DFT results

compound  symmetry  method  first-shell ⟨d⟩ at the F site [angstrom]
C₅H₅FIN  No. 11  HSE06+D3  1.322
C₅F₂BrI₂N  No. 14  rVV10  1.350
C₆H₆FNO  No. 4  rVV10  1.379